r²SCAN+rVV10 gives the (11-21) surface of HP-Bi2O3 in P31c a surface energy per unit area of 0.7 J/m^2.
r²SCAN predicts that the (3-2-12) face of Ga₃In₅Sr₃BaGe₁₅ in R3 (remark: perhaps lowered by a distortion) has a surface energy per unit area of 0.7 J/m^2.
r²SCAN+rVV10 gives the (1-20) face of MoLiOCl₂F₃ in P-1 a surface energy per unit area of 0.2 J/m^2.
r²SCAN predicts that the (11-1) face of Sn₄ZnNa₂Ge in Cc (remark: may be polar) has a surface energy per unit area of 0.6 J/m^2.